Simulation summary

ReO3-type tungsten(VI) oxide
functional: r²SCAN
VRH shear modulus G: 136.4 GPa
Young's modulus (Voigt–Reuss–Hill average): 347.8 GPa
energy relative to the P6/mmm phase: -0.84 meV atom⁻¹
ν$_H$: 0.275
longitudinal acoustic velocity (polycrystalline average): 7.914 km/s
polycrystalline shear wave velocity: 4.407 km/s

KH$_2$PO$_3$Se in Cm
functional: SevenNet-l3i5+D3(BJ) (machine-learned potential)
VRH shear modulus G: 13.42 GPa
Young's modulus (Voigt–Reuss–Hill average): 33.94 GPa
ν$_H$: 0.264
longitudinal acoustic velocity (polycrystalline average): 3.881 km/s
polycrystalline shear wave velocity: 2.197 km/s
Θ$_D$ (elastic): 295.9 K

rock-salt silicon carbide
functional: GFN1-xTB (tight binding)
VRH shear modulus G: 203.2 GPa
Young's modulus (Voigt–Reuss–Hill average): 475.1 GPa
elastic stiffness coefficient c$_{11}$: 448.3 GPa
elastic stiffness coefficient c$_{12}$: 135.0 GPa
elastic stiffness coefficient c$_{44}$: 241.8 GPa
expt.: SiC (alpha, P63mc): shear modulus 180 GPa (ceramic, 298 K, sintered, nearly fully dense, B and C sintering aids); SiC (phase not stated): Young's modulus 450 GPa (ceramic, 298 K)

CaAl2Si2-type Cd$_2$BaAs$_2$
functional: GGA-PBE
VRH shear modulus G: 25.99 GPa
Young's modulus (Voigt–Reuss–Hill average): 65.30 GPa
elastic stiffness coefficient c$_{11}$: 85.43 GPa
elastic stiffness coefficient c$_{12}$: 25.74 GPa
elastic stiffness coefficient c$_{13}$: 25.62 GPa
elastic stiffness coefficient c$_{33}$: 77.20 GPa